r2SCAN run on Nb2Mo3 (P4/mmm), (110) surface, 6.7 Å film finished: DOS within ~0.2 eV of E_F = 1.102 states/eV per atom
PBEsol run on NiCu3(11-20) surface (P-6m2, #187), 3.7 Å film finished: DOS within ~0.2 eV of E_F = 0.657 states/eV per atom, degree of spin polarisation around E_F = -39.78 %, largest on-site spin moment = 0.636 μB